1. AgF2LiPb2Te2 (P-4m2): r²SCAN (remark: doubtful) hole mass (harmonic mean over directions) 0.420 m_e
2. In5AlN4P2 (P3m1), +1% uniaxial strain along [11-20]: PET-OMat-S (machine-learned potential) volume 18 Å³ per atom